Computed values

crystal; space group; case; functional; result
one Sr atom on free-standing monolayer 1H-TaS2 with O in place of one S of the upper face; -; where it lands from above; rev-vdW-DF2; "q_Bader(Sr) 1.57 e; site-projected moment of Sr (Hirshfeld scheme) 0.00 μ_B; net spin magnetization 0.0 μ_B; distance of closest approach between Sr and O atoms 2.26 Å; distance of closest approach between Sr and S atoms 2.85 Å; distance of closest approach between Sr and Ta atoms 3.52 Å"
monoclinic zirconium dioxide; No. 14; (Sr_Zr + Nb_Zr) complex, charge -1, atom: Sr with 7 O at 2.28 to 2.45 Å, part of the defect; DFT-r2SCAN; QTAIM atomic charge of Sr in the ground state 1.58 e
one Sr atom on free-standing monolayer 1T-ZrS2 with two S vacancies, one in each face and as close as they can be; -; where it lands; r²SCAN+rVV10; "q_Bader(Sr) 1.55 e; distance of closest approach between Sr and S atoms 2.83 Å; distance of closest approach between Sr and Zr atoms 3.53 Å"
Sr adatom on a free-standing 1T-TiS2 monolayer with a nearest-neighbour S divacancy across the layer, one vacancy in the top and one in the bottom face; -; at its landing site; r²SCAN+rVV10; "q_Bader(Sr) 1.61 e; site-projected moment of Sr (Hirshfeld scheme) 0.01 μ_B; net spin magnetization 3.98 μ_B; distance of closest approach between Sr and S atoms 2.91 Å; distance of closest approach between Sr and Ti atoms 3.42 Å"